DFT results

CH3OH on O/Ru(0001) at an O precoverage of 11.8 atoms/nm², 1.02 nm² cell; rev-vdW-DF2 (remark: this method missed its lab check on clean surfaces); adsorption energy E_ads (negative = bound) -0.73 eV; adsorption energy difference from the bare surface (positive if weaker) 0.03 eV
CHCC* → CCC* + H* on the Al-terminated Al3Ta(110) surface; rev-vdW-DF2; C-H bond length in the transition state (breaking bond) 1.65 Å; ν‡ (magnitude of the imaginary frequency, fixed slab) 1087 cm^-1; net Bader charge of the adsorbate at the transition state -3.02 e; change in forward activation energy on including zero-point energy -0.15 eV
gaseous CrMe⁻, anion of: methylchromium; ωB97M-V//ωB97X-D3(BJ); spin multiplicity of the lowest electronic state 5
SiHF2* ⟶ SiHF* + F* at the Ni-terminated (100) facet of δ-phase Ni2Si (lattice constants b < a < c); RPBE//rev-vdW-DF2 (remark: not checked against measurements); energy change of the surface reaction, each species adsorbed on its own 0.80 eV
amorphous indium gallium zinc oxide with an atomic ratio of In:Ga:Zn = 3:1:2, 12 O atoms (those within 4 Å of the defect) at interstitial H (charge -1; as H on metal; nearest metals Zn at 1.8 Å, In at 1.9 Å, In at 2.8 Å, Zn at 3.1 Å and Ga at 3.3 Å); DFT (r2SCAN) (remark: not checked against measurements; a learned potential made the glass; usually not the lowest form at this charge; without the cell's charged background, about 0.2 eV higher per unit of positive charge); initial-state ⟨EB(defect) − EB(no defect)⟩ for the O 1s level of the same atoms -0.18 eV
wurtzite GaN in P63mc, B on Ga's site next to interstitial N, charge +1, spin 1, about Cs symmetry, nucleus: Ga with 4 N at 1.90 to 1.96 Å, 2.74 Å from the atom with the most spin, mean of 2 alike; DD-PBE0 on HSE06 geometries; ⁶⁹Ga quadrupolar coupling constant CQ 44.0 MHz; integrated spin magnetization in the atom's Voronoi volume 0.034 electrons
LaCu2 in #191, r2SCAN structure; LAK + Boltzmann transport with a constant mean free path (remark: the same calculation in r2SCAN missed its lab check; the mean Hall coefficient's sign depends on the scattering that is assumed); weak-field ordinary Hall coefficient at 295 K with the magnetic field along the a axis 0.268 ×10⁻¹⁰ m³/C; RH (ordinary, B → 0, B ∥ c, T = 295 K, negative if electron-like) -0.041 ×10⁻¹⁰ m³/C; orientationally averaged weak-field ordinary Hall coefficient at 295 K 0.165 ×10⁻¹⁰ m³/C
dangling bond on an As atom bonded to one Al, one Ga and one In, near the interface of Al2O3 with As-terminated In0.5Ga0.5As(001), 1.0 Å into the In0.5Ga0.5As from interface 2, the lower As-terminated (001) face of In0.5Ga0.5As against Al2O3, total charge 0, reaction: As-H + H2O → As-OH + H2; r2SCAN+rVV10 (remark: one path at one site in one model; an end point may not be fully relaxed; the end is hardly a minimum; more than one step, with one saddle converged; not checked against measurements); backward barrier 0.02 eV